| compound | system | functional | result |
|---|---|---|---|
| the reactant complex of the gas-phase protolysis RhCl(PF3)2 + (CH3)3CNH2 → Rh((CH3)3CNH)(PF3)2 + HCl | singlet | ωB97X-D3(BJ) | d(H–Cl) for the bond formed by the reaction 2.55 Å; MBO of the H–Cl bond that forms in the reaction 0.04 |
| the reactant complex of the gas-phase silylation YCl3 + SiH2Cl2 → Y(SiHCl2)Cl2 + HCl | singlet | ωB97X-D3(BJ) | d(H–Cl) for the bond formed by the reaction 3.12 Å; MBO of the H–Cl bond that forms in the reaction 0.00 |
| saddle point for the gas-phase PtClI(CO)2 + HI → PtI2(CO)2 + HCl protonolysis reaction | singlet path | ωB97X-D3(BJ) | length of the developing hydrogen–chlorine bond 1.51 Å; MBO(H···Cl) for the bond being formed 0.50 |